{"compound": "BaSr3Au2O4I2", "space_group": "Cm, no. 8", "method": "r2SCAN", "mean Ba–neighbor distance (3 nearest neighbors) [Å]": 2.561, "mean Sr–neighbor distance (3 nearest neighbors) [Å]": 2.451}